Simulation summary

Calculations on an orthorhombic ordered InBr0.5I0.5(010) slab (space group Amm2) (11.6 Å film) with PET-OMat-S (machine-learned potential) yield a surface energy of 0.11 J/m².